Computed values

Compound & Case & Method & Remark & Sliding barrier (out of AbBcA BcAaB stacking) [meV per unit cell] & Sliding barrier per area (out of AbBcA BcAaB stacking) [meV/Å²] & Sliding barrier (out of AbBcA CaBbC stacking) [meV per unit cell] \\
\hline
bilayer of α-In2Se3-type Al2Te3 (fourfold side up) on α-In2Se3-type Al2Te3 (fourfold side down) sliding from AbBcA BcAaB to AbBcA CaBbC stacking & bottom-up stacking notation, uppercase anions & optB86b-vdW & not checked against measurements; sensitive to the choice of valence shells; a change to the β form may be easier than sliding & 30.77 & 2.124 & 13.68 \\